crystal, case, theory, remark, result
amorphous SiO2 with 4.1×10¹⁴ OH/cm², "tricarbonyl(trimethylenemethane)ruthenium adsorbed on a full inhibitor layer of 1,3-diisopropylimidazol-2-ylidene (bound by IiPr + H* → C9H17N2*; 0.7 per nm²), 1.45 nm² periodic slab model", transition-state theory on optB88-vdW//r2SCAN+rVV10, not checked against measurements; one patch of a glass that a learned potential made; the slab has a lower form; with estimated vibrations, "E_a(molecular desorption, 250 °C) in the Arrhenius rate law 0.76 eV; base-10 logarithm of the rate constant for desorption of the intact molecule in s⁻¹ at 150 °C 8.4; base-10 logarithm of the rate constant for desorption of the intact molecule in s⁻¹ at 250 °C 10.2; base-10 logarithm of the rate constant for desorption of the intact molecule in s⁻¹ at 350 °C 11.4"
bare Cu(111) surface, "bis(acetylacetonato)dicarbonylruthenium adsorbed on a full inhibitor layer of butanethiol (bound by BuSH → C4H9S* + ½ H2; 6.1 per nm²), less one molecule per cell,, 1.48 nm² periodic slab model", transition-state theory on optB88-vdW//r2SCAN+rVV10, not checked against measurements; with estimated vibrations, "E_a(molecular desorption, 250 °C) in the Arrhenius rate law 1.10 eV; base-10 logarithm of the rate constant for desorption of the intact molecule in s⁻¹ at 150 °C 5.6; base-10 logarithm of the rate constant for desorption of the intact molecule in s⁻¹ at 250 °C 8.1; base-10 logarithm of the rate constant for desorption of the intact molecule in s⁻¹ at 350 °C 9.8"
monoclinic HfO2(-111) hydroxylated to 2.3 OH/nm² at terminal sites and 2.3 OH/nm² at bridging sites, "MoO2Cl2 adsorbed on a full inhibitor layer of butanethiol (bound by BuSH + OH* → C4H9S* + H2O; 3.8 per nm²), less one molecule per cell,, 1.31 nm² periodic slab model", transition-state theory on rev-vdW-DF2//r2SCAN+rVV10, not checked against measurements; with estimated vibrations, "E_a(molecular desorption, 400 °C) in the Arrhenius rate law 1.49 eV; base-10 logarithm of the rate constant for desorption of the intact molecule in s⁻¹ at 250 °C 2.6; base-10 logarithm of the rate constant for desorption of the intact molecule in s⁻¹ at 400 °C 5.9; base-10 logarithm of the rate constant for desorption of the intact molecule in s⁻¹ at 550 °C 7.9"
bare Mo(110) surface, "MoF6 adsorbed on a full inhibitor layer of (dimethylamino)trimethylsilane (bound by SiMe3(NMe2) → SiC5H14N* + ½ H2; 2.0 per nm²), 1.54 nm² periodic slab model", transition-state theory on r2SCAN+rVV10, not checked against measurements; with estimated vibrations, "E_a(molecular desorption, 400 °C) in the Arrhenius rate law 2.69 eV; lg(A/s⁻¹) for desorption of the undissociated molecule, T = 400 °C 16.2; base-10 logarithm of the rate constant for desorption of the intact molecule in s⁻¹ at 250 °C -9.7; base-10 logarithm of the rate constant for desorption of the intact molecule in s⁻¹ at 400 °C -3.9; base-10 logarithm of the rate constant for desorption of the intact molecule in s⁻¹ at 550 °C -0.3"
bare Ru(0001) surface, "tricarbonyl(trimethylenemethane)ruthenium adsorbed on a full inhibitor layer of butyl(dimethylamino)dimethylsilane (bound by SiMe2(nBu)(NMe2) → SiC8H20N* + ½ H2; 1.9 per nm²), less one molecule per cell,, 1.57 nm² periodic slab model", transition-state theory on r2SCAN+rVV10, not checked against measurements; with estimated vibrations, "E_a(molecular desorption, 250 °C) in the Arrhenius rate law 3.99 eV; lg(A/s⁻¹) for desorption of the undissociated molecule, T = 250 °C 18.2; base-10 logarithm of the rate constant for desorption of the intact molecule in s⁻¹ at 150 °C -29.3; base-10 logarithm of the rate constant for desorption of the intact molecule in s⁻¹ at 250 °C -20.2; base-10 logarithm of the rate constant for desorption of the intact molecule in s⁻¹ at 350 °C -14.1"
clean TiN (100) facet, "MoCl5 adsorbed on a full inhibitor layer of phenol (bound by phenol → C6H5O* + ½ H2; 5.6 per nm²), less one molecule per cell,, 1.78 nm² periodic slab model", transition-state theory on optB88-vdW//r2SCAN+rVV10, "not checked against measurements; each molecule is taken to wait as the bound ion; its electronic state is in doubt; the adsorbed precursor has a lower state, perhaps behind a barrier; the adsorbed precursor is ionized, so this holds only at about one per cell; with estimated vibrations", "E_a(molecular desorption, 400 °C) in the Arrhenius rate law 1.75 eV; base-10 logarithm of the rate constant for desorption of the intact molecule in s⁻¹ at 250 °C -0.1; base-10 logarithm of the rate constant for desorption of the intact molecule in s⁻¹ at 400 °C 3.7; base-10 logarithm of the rate constant for desorption of the intact molecule in s⁻¹ at 550 °C 6.1"
bare W(110) surface, "tris(tert-butoxy)(hydroxy)silane adsorbed on a full inhibitor layer of aniline (bound by aniline → C6H6N* + ½ H2; 2.7 per nm²), less one molecule per cell,, 1.48 nm² periodic slab model", transition-state theory on optB88-vdW//r2SCAN+rVV10, not checked against measurements; with estimated vibrations, "E_a(molecular desorption, 250 °C) in the Arrhenius rate law 1.59 eV; base-10 logarithm of the rate constant for desorption of the intact molecule in s⁻¹ at 150 °C 0.7; base-10 logarithm of the rate constant for desorption of the intact molecule in s⁻¹ at 250 °C 4.4; base-10 logarithm of the rate constant for desorption of the intact molecule in s⁻¹ at 350 °C 6.8"
"model of the native oxide film on cobalt, wurtzite CoO(0001) with bridging OH at a surface density of 5.7 nm⁻²", "trimethoxy(propyl)silane adsorbed, 1.40 nm² periodic slab model", transition-state theory on optB88-vdW//r2SCAN+rVV10, not checked against measurements; includes a rearrangement of the surface; this method nearly closes the oxide's gap, "E_a(molecular desorption, 250 °C) in the Arrhenius rate law 1.34 eV; base-10 logarithm of the rate constant for desorption of the intact molecule in s⁻¹ at 150 °C 6.5; base-10 logarithm of the rate constant for desorption of the intact molecule in s⁻¹ at 250 °C 9.6; base-10 logarithm of the rate constant for desorption of the intact molecule in s⁻¹ at 350 °C 11.7; base-10 logarithm of the rate constant for desorption of the intact molecule in s⁻¹ at 450 °C 13.1"